DFT results

formula & case & method & remark & result \\
\hline
(001) surface of monoclinic HfO$_2$, hydroxylated with 7.6 bridging OH per nm² & reaction O-H* + SiH2(NEt2)2 → O-SiH2(NEt2)* + HNEt2 (first ligand exchange), cell area 1.06 nm² & r²SCAN+rVV10 & - & outward dipole moment change Δμ per cell after the reaction step, relative to the surface before it, excluding any gas-phase product 0.05 e Å \\
Cl/Si$_{0.5}$Ge$_{0.5}$(100)-(2×1) at a coverage of one Cl on each dimer atom & etch step (*Ge)SiCl3 + *Ge-Cl → *Ge + *Ge + SiCl4(g) (SiCl4 leaving, with a neighbour's Cl; once the site has reacted with 2 Cl2), at the Si that starts bonded to Cl at 2.07, Cl at 2.07, Cl at 2.08, Cl at 2.68 and Ge at 2.55 Å, whose 2.55 Å bond breaks, 1.22 nm² cell & r²SCAN+rVV10 & includes the strain of a crowded layer; may include the relief of strain in an etched pit; one random arrangement of the alloy & outward surface dipole change per cell from before to after the step, with any gas-phase product removed 0.09 e Å \\
bare AlN(11-20) & neutral Ca atom on Al's site, cell area 1.07 nm² & r²SCAN+rVV10 & includes a rearrangement of the surface & change in the cell's outward dipole (with Ca in the top atomic layer, from the slab with Ca in the fifth atomic layer) 0.43 e Å; change in the cell's outward dipole (with Ca in the second atomic layer, from the slab with Ca in the fifth atomic layer) 0.17 e Å; change in the cell's outward dipole (with Ca in the third atomic layer, from the slab with Ca in the fifth atomic layer) 0.12 e Å; change in the cell's outward dipole (with Ca in the fourth atomic layer, from the slab with Ca in the fifth atomic layer) 0.34 e Å \\
α-cristobalite SiO2(101) with 4.9 single silanols per nm² & etch step (*CH2)2(*O)SiF + HF(g) + NH3(g) → (*CH2)2SiF2 + *OH + NH3(g) (HF breaking the Si-O back bond, with NH3 as the proton's relay; CH2 in place of two of the site's O neighbours), 1.63 nm² cell & r²SCAN+rVV10 & - & outward surface dipole change per cell from before to after the step, with any gas-phase product removed 0.02 e Å \\